crystal  case  method  remark  infrared intensity (per cell, summed over both in-plane directions) [km/mol]
amorphous SiO2 with 4.1 OH/nm²  band of the bend of OH bonded to Si (the highest in wavenumber of 3 such; one mode per cell) at the reacting site before the step O-H* + SiMe3(NEt2) → O-SiMe2(NEt2)* + CH4, 1.5 nm² cell  PBEsol  not checked against measurements; one small patch, and a learned potential made the glass; rough, from few k-points  200